Q: What does PET-OMAD-S (machine-learned potential) give for Ta3NbCN3 (space group Cm, #8)?
A: The E_form is -0.67 eV/atom.

Task: estimate the PBE result for CdSc2S4 (space group P1, #1) (remark: doubtful: it includes the strain energy of another functional's geometry).
Answer: E_form -1.36 eV/atom

Task: estimate the MS2 result for Ga2AlP3 (space group Cm, #8) (remark: doubtful: it includes the strain energy of another functional's geometry).
Answer: E_form -0.53 eV/atom

Task: estimate the MACE-MPA-0 (machine-learned potential) result for GaAlBP3 (space group Cm, #8) (remark: doubtful: it includes the strain energy of another functional's geometry).
Answer: E_form -0.14 eV/atom

Task: estimate the PBE+D3(BJ) result for H3AlS3 (space group P2_12_12_1, #19).
Answer: E_form -0.54 eV/atom

Q: What does PBEsol give for In2AlNSb2 (space group Cm, #8)?
A: The E_form is -0.05 eV/atom.

Q: What does revPBE give for BiNiO3 (space group R3c) (remark: doubtful: it includes the strain energy of another functional's geometry)?
A: The E_form is -0.90 eV/atom.

Q: What does PBE+D3(BJ) give for CdIn2HfO4 (space group P-3m1, #164)?
A: The E_form is -1.60 eV/atom.

Q: What does LDA give for In2Al3B3N8 (space group Pm, #6) (remark: doubtful: it includes the strain energy of another functional's geometry)?
A: The E_form is -0.98 eV/atom.

Task: estimate the PBE result for a sheet of HfSnSe2Te2.
Answer: E_form -0.63 eV/atom

Q: What does PBEsol give for ThNi2 (space group Fd-3m)?
A: The E_form is -0.37 eV/atom.

Task: estimate the PBE+rVV10L result for HfTi3O8 (space group C2/m) (remark: doubtful: it includes the strain energy of another functional's geometry).
Answer: E_form -3.22 eV/atom

Task: estimate the r2SCAN result for InAlAsCl (space group R3m, #160) (remark: doubtful: it includes the strain energy of another functional's geometry).
Answer: E_form -0.52 eV/atom

Task: estimate the PBEsol result for Ca2FeNbO6 (space group P4/mmm).
Answer: E_form -2.58 eV/atom

Q: What does PBEsol give for PbSn4S5 (space group I4/mmm, #139)?
A: The E_form is -0.49 eV/atom.

Task: estimate the PBE result for ReMoO6 (space group P4mm, #99).
Answer: E_form -1.79 eV/atom

Task: estimate the rev-vdW-DF2 result for WMoS3Se (space group P3m1).
Answer: E_form -0.91 eV/atom

Q: What does PET-OMat-S (machine-learned potential) give for Ge2SeS (space group P4/mmm)?
A: The E_form is -0.19 eV/atom.

Task: estimate the r2SCAN result for Pb2CGe (space group P3m1, #156) (remark: doubtful: it includes the strain energy of another functional's geometry).
Answer: E_form 0.97 eV/atom

Q: What does PBEsol give for Mo3Mn3IrAu (space group Pm, #6) (remark: doubtful: it includes the strain energy of another functional's geometry)?
A: The E_form is 0.05 eV/atom.

Q: What does PBE+D3 give for In2SeS (space group P63mc)?
A: The E_form is -0.58 eV/atom.

Task: estimate the PBE result for BAl3As4 (space group P-43m, #215) (remark: doubtful: it includes the strain energy of another functional's geometry).
Answer: E_form -0.23 eV/atom

Task: estimate the PET-OMat-S (machine-learned potential) result for CoCu (space group Pm-3m, #221).
Answer: E_form 0.26 eV/atom

Task: estimate the PBEsol result for ordered CaTe0.75Se0.25 (space group Pm-3m, #221).
Answer: E_form -1.72 eV/atom

Q: What does PBEsol give for Sr2HfZrO6 (space group C2/m)?
A: The E_form is -3.44 eV/atom.

Q: What does PBEsol give for Pb2TiRuO6 (space group P4/mmm, #123) (remark: doubtful: it includes the strain energy of another functional's geometry)?
A: The E_form is -1.72 eV/atom.

Task: estimate the PBEsol result for GeSb2S4 (space group I-4m2, #119) (remark: doubtful: it includes the strain energy of another functional's geometry).
Answer: E_form -0.20 eV/atom

Q: What does PBE give for BP (space group R-3m)?
A: The E_form is -0.33 eV/atom.
As measured, BP (cubic, F-43m) has a formation enthalpy of -0.629 eV/atom (295 K, from violet phosphorus).

Q: What does MACE-MPA-0 (machine-learned potential) give for Nb5C6 (space group P6_3/mcm, #193)?
A: The E_form is -0.14 eV/atom.

Task: estimate the PBE result for TiTaC2 (space group R3m, #160).
Answer: E_form -0.20 eV/atom

Q: What does PBEsol give for Cd3In2SnO8 (space group Cm)?
A: The E_form is -1.36 eV/atom.

Task: estimate the SevenNet-0 (machine-learned potential) result for Cd2GeSiO6 (space group R3, #146).
Answer: E_form -1.73 eV/atom